1. Co3MnN4 in P-43m: r²SCAN density 6.24 g/cm³, energy above competing phases 104 meV/atom, cohesive energy 4.62 eV/atom, states at Fermi level 0.40 per eV per atom
2. tetragonal scheelite bismuth orthovanadate in I41/a: r²SCAN shear modulus 47 GPa, Young's modulus 126 GPa
3. AgCPt in P3: r²SCAN formation energy -0.01 eV per atom
4. N12Ti7V6 in R-3: r²SCAN largest atomic moment 1.22 μB, magnetisation 0.00 T, size of the spin polarisation at Fermi level 5 %, lead of parallel spins over the best other order -23 meV per magnetic atom